* CrMoO₇V [P1̄]: HSE06 high-frequency dielectric constant ε_∞ 4.02, refractive index 2.00, optical birefringence 0.132, sub-gap reflectivity R 0.112, electronic polarizability 16.7 Å³ per formula unit
* Al₂GeMgN₄ [I4̄2m]: HSE06 high-frequency dielectric constant ε_∞ 4.38, refractive index 2.09, optical birefringence 0.044, sub-gap reflectivity R 0.125, electronic polarizability 11.2 Å³ per formula unit
* NaCrGe2O6 [C2/c]: r2SCAN+U and HSE06 high-frequency dielectric constant ε_∞ 3.41, ε_ionic 4.85, refractive index 1.85, optical birefringence 0.029, sub-gap reflectivity R 0.089, electronic polarizability 12.2 Å³ per formula unit
* Cu2ScO4 [C2/c]: HSE06 high-frequency dielectric constant ε_∞ 6.40, refractive index 2.53, optical birefringence 0.528, sub-gap reflectivity R 0.188, electronic polarizability 10.6 Å³ per formula unit
* BaAgF5 [P-1]: r2SCAN high-frequency dielectric constant ε_∞ 2.95, ε_ionic 6.16, refractive index 1.72, optical birefringence 0.280, sub-gap reflectivity R 0.070, electronic polarizability 10.0 Å³ per formula unit
* KLi2BO3 [Pnma]: r2SCAN high-frequency dielectric constant ε_∞ 2.42, ε_ionic 6.33, refractive index 1.55, optical birefringence 0.044, sub-gap reflectivity R 0.047, electronic polarizability 6.23 Å³ per formula unit
* CdClS₂Sb [Pnma]: HSE06 high-frequency dielectric constant ε_∞ 6.76, refractive index 2.60, optical birefringence 0.498, sub-gap reflectivity R 0.197, electronic polarizability 18.8 Å³ per formula unit
* TlC6OF5 [P-1]: r2SCAN and r2SCAN+rVV10 high-frequency dielectric constant ε_∞ 2.91, ε_ionic 2.16, refractive index 1.71, optical birefringence 0.297, sub-gap reflectivity R 0.068, electronic polarizability 15.4 Å³ per formula unit
* TlSbF4 [P21/c]: r2SCAN high-frequency dielectric constant ε_∞ 3.05, ε_ionic 14.9, refractive index 1.75, optical birefringence 0.074, sub-gap reflectivity R 0.074, electronic polarizability 10.3 Å³ per formula unit
* Tutton salt Tl₂Mn(SO₄)₂·6H₂O: HSE06 high-frequency dielectric constant ε_∞ 2.58, refractive index 1.61, optical birefringence 0.019, sub-gap reflectivity R 0.054, electronic polarizability 27.5 Å³ per formula unit [observed: refractive index = 1.596 (single crystal, at 656.3 nm, middle principal value), size of the birefringence = 0.0223 (monoclinic Tutton's salt, single crystal, at 589 nm)]
* SrCu(SeO3)2 [C2/c]: r2SCAN and HSE06 high-frequency dielectric constant ε_∞ 3.20, ε_ionic 3.76, refractive index 1.79, optical birefringence 0.216, sub-gap reflectivity R 0.080, electronic polarizability 15.5 Å³ per formula unit
* C₂Cl₉Pr₅ [P1̄]: HSE06 high-frequency dielectric constant ε_∞ 4.71, refractive index 2.17, optical birefringence 0.241, sub-gap reflectivity R 0.136, electronic polarizability 51.5 Å³ per formula unit
* PrCu3Fe4O12 [Im-3]: r2SCAN+U and HSE06 high-frequency dielectric constant ε_∞ 7.60, ε_ionic 13.1, refractive index 2.76, optical birefringence 0.000, sub-gap reflectivity R 0.219, electronic polarizability 33.4 Å³ per formula unit
* Se₂Si [P2₁/c]: HSE06 high-frequency dielectric constant ε_∞ 4.96, refractive index 2.23, optical birefringence 0.175, sub-gap reflectivity R 0.145, electronic polarizability 11.0 Å³ per formula unit
* rutile-type Br₂Ca: r2SCAN and r2SCAN+rVV10 (remark: has imaginary modes) high-frequency dielectric constant ε_∞ 3.01, refractive index 1.73, optical birefringence 0.025, sub-gap reflectivity R 0.072, electronic polarizability 9.48 Å³ per formula unit, highest infrared-active longitudinal optical mode frequency 263 cm⁻¹
* Na2ZnP2O7 [P42/mnm]: HSE06 high-frequency dielectric constant ε_∞ 2.35, refractive index 1.53, optical birefringence 0.064, sub-gap reflectivity R 0.044, electronic polarizability 11.3 Å³ per formula unit